{"compound": "Cd₄Mg₂S₃Se₃", "space_group": "P3̄m1", "method": "r2SCAN", "remark": "doubtful: the average over energy may be far from the value at the Fermi level itself, and can even change the other way", "DOS near E_F (about ±0.4 eV) [states/eV per atom]": 0.034}
{"compound": "YCuAs₂", "space_group": "P4/nmm", "system": "(100) surface, 3.9 Å thin film", "method": "vdW-DF", "remark": "doubtful: it includes the strain energy of another functional's geometry", "surface energy σ [J/m2]": 0.95}
{"compound": "Mg₂CdZn₃O₆", "space_group": "R3", "method": "HSE06", "remark": "doubtful: it includes the strain energy of another functional's geometry", "MgZnO₂–CdZnO₂ mixing energy (P3m1 endmembers as reference) [meV atom⁻¹]": -7.632}
{"compound": "dizirconium silicide", "space_group": "I4/mcm", "system": "(100) surface, 6.6 Å thin film", "method": "MACE-MPA-0 (machine-learned potential)", "surface energy σ [J/m2]": 2.19}